compound, system, method, remark, result
single germanium vacancy near the boundary between SiO2 and (001) Si0.5Ge0.5 pseudomorphically strained to silicon, "9.1 Å into Si0.5Ge0.5 from interface 2, local environment 2 Ge + 2 Si", DFT (r2SCAN), one site in one model; one charge is only metastable; not converged with the cell's size; the same calculation in HSE06 missed its lab check, 0/-1 CTL relative to the Si0.5Ge0.5 VBM -0.06 eV
a Si vacancy near the interface of pseudomorphic Si0.5Ge0.5 on Si(001), "4.8 Å into the Si from interface 1, at a site bonded to 4 Si", HISS, one site in one model; one charge is only metastable; a nearby site is lower; a lower state of another sort isn't counted; the same calculation in HSE06 missed its lab check, +2/+1 CTL relative to the Si0.5Ge0.5 VBM -0.33 eV
near-interface V_Ge for HfO2/SiO2 on Si0.5Ge0.5(001) with the in-plane lattice constant of Si, "1.7 Å into the Si0.5Ge0.5 from interface 1, the upper (001) face of Si0.5Ge0.5 against SiO2, site bonded to 4 Si", HISS, one site in one model; includes a wider rearrangement of the stack; the same calculation in HSE06 missed its lab check, 0/-1 CTL relative to the Si0.5Ge0.5 VBM 0.42 eV